{"compound": "(213̄1) twin boundary in Mg-type Zr", "method": "PBEsol", "remark": "the same calculation in r2SCAN missed its lab check; may depend on the cell's size; the boundary is a wide layer", "grain boundary energy [J/m²]": 0.588}